Computed values

r2SCAN+rVV10 predicts that Tl2TiO3 (Pnma) has a change of the mean refractive index with pressure of 43.63 10⁻³ per GPa, a largest stress-optic coefficient of 25.97 per TPa, a largest acousto-optic figure of merit for longitudinal sound of 112.49 10⁻¹⁵ s³/kg and a largest Brillouin figure n⁷p²/ρv of 1867 10⁻⁹ m² s/kg.
r2SCAN+rVV10 predicts that CsGeMgRbTe4 (#5) has a change of the mean refractive index with pressure of 121.10 10⁻³ per GPa, a largest stress-optic coefficient of 111.76 per TPa, a largest acousto-optic figure of merit for longitudinal sound of 581.22 10⁻¹⁵ s³/kg and a largest Brillouin figure n⁷p²/ρv of 5140 10⁻⁹ m² s/kg.